Computed values

Calculations on the reaction Ru(CH3C(CH)CHC(CH2)CH3)(EtCp)* → Ru(EtCp)* + CH3C(CH)CHC(CH2)CH3* on Ru(0001) with r²SCAN+rVV10//rev-vdW-DF2 (remark: this method puts whole depositions too far uphill) yield a ΔE_rxn (species adsorbed separately) of -0.40 eV.
With RPBE//rev-vdW-DF2, we obtain for the reaction BH3* → BH2* + H* on Mo(321) (remark: not checked against measurements) a ΔE_rxn (species adsorbed separately) of -0.70 eV.